Computed values

crystal & symmetry & case & theory & remark & isotropic ²⁹Si hyperfine coupling a [MHz] & axial ²⁹Si hyperfine coupling b (A∥ = a + 2b) [MHz] \\
\hline
4H-silicon carbide & - & F_C–C_Si complex, 4H polytype, charge +2, spin 1/2, on the hexagonal site of Si and the quasi-cubic site of C, about Cs symmetry, nucleus: Si with 4 C at 1.89 to 1.97 Å, 3.16 Å from the atom with the most spin & HSE06 & the isotropic part lacks core polarization & -122 & -5.35 \\
diamond cubic Si & Fd-3m & Au on Si's site next to interstitial Cr, charge +1, spin 1, about C3v symmetry, nucleus: Si with 4 Si at 2.34 to 2.35 Å, 4.82 Å from the atom with the most spin, mean of 3 alike & HSE06 & may be spin-contaminated; the isotropic part lacks core polarization & -6.71 & 1.33 \\
zinc-blende SiGe & - & Au_Si center, an ordered alloy, charge +1, spin 1, about C1 symmetry, nucleus: Si with 4 Ge at 2.38 to 2.40 Å, 3.99 Å from the atom with the most spin & HSE06 & the ground state is unsure; the isotropic part lacks core polarization & -4.25 & -2.34 \\
β-silicon nitride & - & P_Si–Mg_Si complex, charge 0, spin 1/2, about C1 symmetry, nucleus: Si with 4 N at 1.73 to 1.74 Å, 3.31 Å from the atom with the most spin & DD-PBE0 on HSE06 geometries & the isotropic part lacks core polarization & 4.35 & -0.52 \\
zircon-type hafnium silicate & - & Y_Hf–Al_Si complex, charge -1, spin 1/2, about Cs symmetry, nucleus: Si with 4 O at 1.62 to 1.63 Å, 3.49 Å from the atom with the most spin, mean of 2 alike & r2SCAN on HSE06 geometries & the isotropic part lacks core polarization & 1.73 & -0.29 \\
Si2N2O & Cmc21 & Cr on Si's site, charge 0, spin 1, about C1 symmetry, nucleus: Si with 1 O at 1.62 Å and 3 N at 1.71 to 1.73 Å, 3.0 Å from the atom with the most spin & r2SCAN on HSE06 geometries & the isotropic part lacks core polarization & -11.0 & -1.10 \\
alpha-quartz silica & - & Ag_Si center, charge +1, spin 1, about C1 symmetry, nucleus: Si with 4 O at 1.59 to 1.70 Å, 1.7 Å from the atom with the most spin, mean of 2 alike & r2SCAN on HSE06 geometries & a lower, rearranged state exists; may be spin-contaminated; the isotropic part lacks core polarization & 17.3 & -0.46 \\
gallium phosphide & - & Si_Ga–O_P complex, charge +1, spin 1/2, about Cs symmetry, nucleus: Si with 1 O at 1.64 Å and 3 P at 2.27 to 2.34 Å, part of the defect, 3.9 Å from the atom with the most spin & HSE06 & this charge is never the stable one; the isotropic part lacks core polarization & -11.3 & -2.37 \\
zircon (ZrSiO4) & - & v_O–La_Zr complex, charge 0, spin 1/2, about Cs symmetry, nucleus: Si with 3 O at 1.61 to 1.62 Å, with the most spin & DD-PBE0 on HSE06 geometries & this charge is never the stable one; the isotropic part lacks core polarization & -525 & -43.0 \\